Calculated properties

Crystal, Symmetry, System, Method, Remark, Result
La2PdCu3Al4, P-4m2, "neutral La-on-Pd antisite, 40-atom cell", PBEsol, -, density of states within about 0.4 eV of the Fermi level 0.611 states/eV per atom
BaSr3Ni2Bi2O12, No. 115, -, vdW-DF2, -, density of states within about 0.4 eV of the Fermi level 0.273 states/eV per atom
stannite Cu2CdGeSe4, No. 121, "hafnium substituting for cadmium, 1/4 substitution", HSE06, "doubtful: a missing or small moment may come from starting with too little spin, or none", theoretical gap between filled and empty levels 0.000 eV; net spin moment of the cell 0.000 μB; largest spin moment on one atom 0.000 μB
211 MAX phase Ti2AlC, -, "lead substituting for aluminum, x_Pb = 12.5%", r2SCAN, -, density of states within about 0.4 eV of the Fermi level 0.344 states/eV per atom
Mg3Zr, No. 194, "neutral zirconium vacancy, supercell size: 24 atoms, chemical potential limit: Zr-rich", LDA, doubtful: it includes the strain energy of another functional's geometry, formation energy 0.94 eV
Sc3In3Ga2N8, No. 6, -, DD-r²SCANH, -, theoretical widest gap near the Fermi level 2.703 eV; theoretical gap between filled and empty levels 2.703 eV
MnCo3Al4(110), No. 123, slab thickness = 4.0 Å, HSE06, doubtful, work function 4.29 eV
WMoSSe3, No. 25, "antimony substituting for sulfur, 1/8 substitution", LDA, doubtful: it includes the strain energy of another functional's geometry, substitution energy 2.52 eV
Ag12InSn3, P4/mmm, "neutral Ag vacancy (site 3 of 5), 32-atom cell", TM, -, density of states within about 0.4 eV of the Fermi level 0.347 states/eV per atom
LiTlHgTe2, No. 12, -, r2SCAN, -, theoretical smallest direct gap 1.007 eV
TaNiSi(10-10), No. 189, slab thickness = 10.6 Å, HISS, -, work function 3.71 eV
TiVPd4, No. 12, -, HSE06, -, theoretical band gap 0.00 eV